[r2SCAN+rVV10 on rescaled PBEsol geometries] hexagonal Ru(40-43) surface (space group P6_3/mmc, no. 194), vicinal, unreconstructed, terrace plane: (10-11), terrace termination: short d12, edge termination: lowest PBEsol energy, min. CN: 8 (Ru) (remark: not checked against measurements): work function = 4.99 eV [experiment: Ru (hcp, P63/mmc): work function = 4.71 eV (298 K)]
[HSE06 hybrid DFT] HfZrO4 (space group Cmmm), Ge on Zr's site (remark: the carriers may be the host's own; a charge may not be stable): highest stable charge = 2 e
[r2SCAN meta-GGA] amorphous Ga-Zn oxide (Ga:Zn = 5:1), Ga atom (neighbours O at 1.84, 1.93, 2.10, 2.15 and 2.26 Å; H at 1.68 Å; nearest metal Ga at 2.93 Å; 1.68 Å from the defect) at interstitial H (charge -1; as H on metal; nearest metals Ga at 1.7 Å, Ga at 2.0 Å, Ga at 2.2 Å, Ga at 2.7 Å and Ga at 2.9 Å) (remark: such values missed their lab check; a learned potential made the glass; usually not the lowest form at this charge): quadrupole coupling C_Q of ⁷¹Ga = -29.7 MHz, field-gradient asymmetry η = 0.68
[r2SCAN+rVV10] β-Si3N4(0001) with 6.0 NH2/nm² and 6.0 NH/nm², band of the rock of NH2 bonded to Si (2 modes per cell) at the reacting site before the step N-H* + Si(nPr)Cl3 → N-Si(nPr)Cl2* + HCl, in-plane cell area of 1.5 nm² (remark: such values missed their lab check in r2SCAN+rVV10; less sure, as it couples to atoms that were held): harmonic wavenumber of the band's lowest mode = 850 cm-1, harmonic wavenumber of the band's highest mode = 856 cm-1
[DFT (PBEsol)] tetragonal (P42/nmc) Hf0.5Zr0.5O2 with Y on 6.25% of the cation sites, Ga on 6.25% of the cation sites and compensating vacancies on 3.12% of the O sites, stress-free, one quasi-random Hf14Zr14Y2Ga2O62 cell (remark: not checked against measurements; the tetragonal cell is distorted, and is tetragonal only on average; the cell is held, and may deform if free): mean optical permittivity = 5.21
[r2SCAN+rVV10] freestanding HfO2 membrane with (001) faces and 6 cation layers, derived from the monoclinic P21/c polymorph, clean film held at +3% biaxial lattice strain (remark: not checked against measurements): effective coordination number in cation layer 1 (counted from the surface, mean of both faces) = 4.9, effective coordination number in cation layer 2 (counted from the surface, mean of both faces) = 6.0, effective coordination number in cation layer 3 (counted from the surface, mean of both faces) = 6.3
[optB88-vdW//rev-vdW-DF2] Zn(C2H5)2 adsorbed on Mo(110) with an Cl precoverage of 8.0 nm⁻², in-plane cell area 1.12 nm² (remark: the same calculation in rev-vdW-DF2 missed its lab check on clean surfaces; the layer rearranges into a higher form than its reference, and a lower one may exist): adsorption energy (negative if bound) = -0.52 eV
[rev-vdW-DF2] Si(111), with one F on each top Si atom, band of the Si-F stretch of F bonded to Si (one mode per cell), 1.2 nm² cell (remark: an idealized termination): mean length of the stretching bonds = 1.623 Å